Computed values

Compound; Symmetry; Functional; Effective mass of electrons [m_e]
ordered Mg₀.₂₅Zn₀.₇₅Se₀.₂₅Te₀.₇₅; Pmm2; hybrid DFT (HSE06); 0.15
Sn₂PbCd₂S₅; C2/m; MS-PBEl; 0.28